crystal	symmetry	case	experimental value	method	remark	result
CoGeS3	C2221	double counting: following, bands: pbesol, kelvin: 600	-	PBEsol+DMFT at 600 K, paramagnetic	-	computed energy gap of the paramagnetic state from dynamical mean-field theory 2.0 eV; largest PM-state long-lived site magnetic moment along one axis calculated with DMFT 2.75 μ_B; max. local √⟨m_z²⟩ (DMFT) 2.80 μ_B
Al4ZnMnTi2	P4/mmm	-	-	PBEsol	-	volume 14 Å3/atom
AlCa3As3	Pnma	light: lamp, lifetime: 1, gap: HSE06, bands: semilocal, shift: 0.4	-	AMSET (on r2SCAN's bands)	with an input set by hand	electron mobility (μe) of the cell's absorber 67.9 cm²/Vs; μp in the cell 33.4 cm²/Vs
CaSeO4	Cmce	-	-	r²SCAN	-	computed minimum vertical gap between the valence and conduction bands 4.81 eV
ordered InTe0.5S2.5	P3m1	-	-	r2SCAN+rVV10	-	computed minimum vertical gap between the valence and conduction bands 0.83 eV
SnHfYN3	Pnma	-	-	r2SCAN+rVV10	-	ΔEf -1.4 eV/atom
Ni3SnTeO8	R-3m	-	-	r2SCAN+U	the magnetic order is undecided	net magnetization 0.3 μB per atom
Pd13Ni3Te2	P321	double counting: fixed, bands: r2scan, kelvin: 600	-	r2SCAN+DMFT at 600 K with a fixed double counting, paramagnetic	-	charge gap of the paramagnetic DMFT solution 0.0 eV; largest PM-state long-lived site magnetic moment along one axis calculated with DMFT 0.67 μ_B; max. local √⟨m_z²⟩ (DMFT) 1.06 μ_B
Ni2Sb2Se5	Cm	-	-	r2SCAN+rVV10	-	net magnetization 0.0 μB per atom
BeB2O4	I-42d	-	-	r²SCAN	-	calculated density 3.42 g cm⁻³; energy relative to competing phases 124 meV/atom; crystal binding energy relative to isolated atoms 6.52 eV/atom
CrLi2Si4O10	P-1	-	-	r2SCAN+U+rVV10	-	largest atomic magnetic moment 3.06 μ_B; saturation magnetization 0.00 T; ferromagnetic stabilization energy relative to the lowest competing magnetic order -4 meV per magnetic atom
V2BiO5	P21/c	-	-	r2SCAN+U	-	G-modulus 64 GPa; E 167 GPa
AuO	Pbam	-	-	r2SCAN+U	-	net magnetization 0.0 μB per atom
infinite-layer CuCaO2	-	-	band gap = 1.5 eV	HSE06	-	computed energy gap 2.4 eV
GaIr2NiMn4	I-4m2	(114) slab	-	r²SCAN	-	γ_surf 1.8 J m-2
InNi3Co2	Cm	-	-	r²SCAN	-	calculated density 9.03 g cm⁻³; energy relative to competing phases 44 meV/atom; crystal binding energy relative to isolated atoms 4.35 eV/atom; total density of states (TDOS) at EF 0.54 per eV per atom